At the r²SCAN level, L12 Pd3Au shows a bare plasma frequency ωpl of 6.16 eV, an RMS Fermi velocity of 4.82 ×10⁵ m/s, a ρ·λ of 7.98 ×10⁻¹⁶ Ω m² and a spin polarization of the current of 4 %. At the r²SCAN level, Ba3Mg2Ag2Au4 (P-3m1) shows a bare plasma frequency ωpl of 3.61 eV, an RMS Fermi velocity of 6.67 ×10⁵ m/s, a ρ·λ of 26.6 ×10⁻¹⁶ Ω m², a lowest plasma frequency ωp of 2.79 eV, a maximum plasma frequency of 3.96 eV and a resistivity × MFP along the best axis of 21.4 ×10⁻¹⁶ Ω m². At the r²SCAN+rVV10 level, La2In5Bi5 (C2/m) shows a bare plasma frequency ωpl of 3.48 eV, an RMS Fermi velocity of 5.82 ×10⁵ m/s, a ρ·λ of 25.7 ×10⁻¹⁶ Ω m², a lowest plasma frequency ωp of 2.16 eV, a maximum plasma frequency of 4.27 eV and a resistivity × MFP along the best axis of 18.6 ×10⁻¹⁶ Ω m². According to r²SCAN, SrZnAs2 (Pnma) has a bare plasma frequency ωpl of 1.02 eV, an RMS Fermi velocity of 4.01 ×10⁵ m/s, a ρ·λ of 288 ×10⁻¹⁶ Ω m², a lowest plasma frequency ωp of 0.28 eV, a maximum plasma frequency of 1.55 eV and a resistivity × MFP along the best axis of 155 ×10⁻¹⁶ Ω m². At the r²SCAN+rVV10 level, La3SiTe2 (Immm) shows a bare plasma frequency ωpl of 3.23 eV, an RMS Fermi velocity of 5.94 ×10⁵ m/s, a ρ·λ of 28.5 ×10⁻¹⁶ Ω m², a lowest plasma frequency ωp of 3.01 eV, a maximum plasma frequency of 3.48 eV and a resistivity × MFP along the best axis of 25.3 ×10⁻¹⁶ Ω m². According to r²SCAN+rVV10, Tl5PaS4 (C2/m) has a bare plasma frequency ωpl of 1.58 eV, an RMS Fermi velocity of 3.52 ×10⁵ m/s, a ρ·λ of 77.8 ×10⁻¹⁶ Ω m², a lowest plasma frequency ωp of 0.84 eV, a maximum plasma frequency of 2.22 eV and a resistivity × MFP along the best axis of 46.5 ×10⁻¹⁶ Ω m². According to r²SCAN, Ca2Mg4Zn (R-3m) has a bare plasma frequency ωpl of 4.66 eV, an RMS Fermi velocity of 6.76 ×10⁵ m/s, a ρ·λ of 16.7 ×10⁻¹⁶ Ω m², a lowest plasma frequency ωp of 4.35 eV, a maximum plasma frequency of 5.24 eV and a resistivity × MFP along the best axis of 13.1 ×10⁻¹⁶ Ω m². At the r²SCAN+rVV10 level, Au3Sb2Te2 (P-1) shows a bare plasma frequency ωpl of 4.03 eV, an RMS Fermi velocity of 7.55 ×10⁵ m/s, a ρ·λ of 24.5 ×10⁻¹⁶ Ω m², a lowest plasma frequency ωp of 2.41 eV, a maximum plasma frequency of 5.79 eV and a resistivity × MFP along the best axis of 12.9 ×10⁻¹⁶ Ω m². At the r²SCAN level, Ta2W3Mo2 (C2/m) shows a bare plasma frequency ωpl of 6.57 eV, an RMS Fermi velocity of 7.97 ×10⁵ m/s, a ρ·λ of 9.52 ×10⁻¹⁶ Ω m², a lowest plasma frequency ωp of 6.51 eV, a maximum plasma frequency of 6.65 eV and a resistivity × MFP along the best axis of 9.01 ×10⁻¹⁶ Ω m². At the r²SCAN level, Co4NiRhIr2 (P4/mmm) shows a bare plasma frequency ωpl of 5.85 eV, an RMS Fermi velocity of 4.66 ×10⁵ m/s, a ρ·λ of 7.78 ×10⁻¹⁶ Ω m², a lowest plasma frequency ωp of 5.32 eV, a maximum plasma frequency of 6.11 eV and a resistivity × MFP along the best axis of 7.17 ×10⁻¹⁶ Ω m². According to r²SCAN, Mg6Pd2Bi (Immm) has a bare plasma frequency ωpl of 3.93 eV, an RMS Fermi velocity of 6.30 ×10⁵ m/s, a ρ·λ of 21.6 ×10⁻¹⁶ Ω m², a lowest plasma frequency ωp of 3.67 eV, a maximum plasma frequency of 4.33 eV and a resistivity × MFP along the best axis of 18.5 ×10⁻¹⁶ Ω m². At the r²SCAN level, Ti2Ta3W (P-1) shows a bare plasma frequency ωpl of 3.78 eV, an RMS Fermi velocity of 2.88 ×10⁵ m/s, a ρ·λ of 11.0 ×10⁻¹⁶ Ω m², a lowest plasma frequency ωp of 3.59 eV, a maximum plasma frequency of 4.05 eV and a resistivity × MFP along the best axis of 9.60 ×10⁻¹⁶ Ω m².